Calculated properties

Task: estimate the r2SCAN result for an O atom (bonded to 1 In, 1 Ga and 1 Zn; 3.18 Å from the defect) at interstitial H (charge -1; as a hydroxyl; nearest metals In at 2.6 Å, In at 2.6 Å, Ga at 2.7 Å, Ga at 2.8 Å and In at 2.8 Å) in low-density amorphous structure of InGaZnO4 at 5.24 grams per cubic centimetre (remark: such values missed their lab check; a learned potential made the glass; metals trap two of the electrons, and in HSE06 such forms are almost never as stable as charge +1).
Answer: electric quadrupole coupling constant C_Q of the O-17 nucleus 4.95 MHz and EFG asymmetry parameter η 0.51